{"compound": "sphalerite-type cadmium(II) selenide", "experimental value": "band gap 1.7 eV (zincblende, 300 K)", "method": "evGW0", "computed band gap [eV]": 1.79}
{"compound": "Sc2SiTe", "space_group": "R-3m", "method": "HSE06", "ΔE_f [eV per atom]": -1.07}
{"compound": "Rb3Ag2F6", "space_group": "C2/c", "method": "r2SCAN", "bulk modulus B_0 [GPa]": 34}
{"compound": "Ta2BC", "space_group": "R-3m", "method": "r2SCAN", "ΔE_f [eV per atom]": -0.69}
{"compound": "cubic Pt3Al", "system": "(221)-oriented surface", "method": "r2SCAN", "specific surface energy [J/m2]": 1.97}
{"compound": "MnRhSi", "space_group": "Pnma", "method": "r2SCAN", "remark": "the magnetic order is undecided", "magnetization M [μB/atom]": 1.28}
{"compound": "CrB-type YGe", "space_group": "Cmcm", "system": "(001) surface", "method": "r2SCAN", "electron work function [eV]": 3.18}
{"compound": "ZrSi2O6", "space_group": "No. 15", "method": "HSE06 with spin-orbit coupling", "offset of the lowest direct bandgap above the fundamental bandgap (HSE06 hybrid functional with spin–orbit interaction) [eV]": 0.09, "HSE06 band gap reduction due to spin-orbit coupling [eV]": 0.00}